Calculated properties

| Crystal | Space group | System | Functional | Remark | Isotropic hfcc for ¹⁹⁵Pt [MHz] |
|---|---|---|---|---|---|
| 4H-CSi | - | platinum at an interstitial site, 4H polytype, charge +1, spin 1/2, about C1 symmetry, nucleus: Pt with 3 C at 1.93 to 2.18 Å and 4 Si at 2.14 to 2.53 Å, part of the defect, 1.93 Å from the atom with the most spin | PBEsol on HSE06 geometries | transition-metal guests' couplings missed their lab check; much of the isotropic part may be the PAW potential's error; the orbital term is left out, and may be large | -333 |
| wurtzite AlN | #186 | platinum atom occupying an aluminum lattice site, charge -2, spin 1/2, about C1 symmetry, nucleus: Pt with 3 N at 2.06 to 2.18 Å, part of the defect and with the most spin | PBEsol on HSE06 geometries | transition-metal guests' couplings missed their lab check; much of the isotropic part may be the PAW potential's error; the orbital term is left out, and may be large | -617 |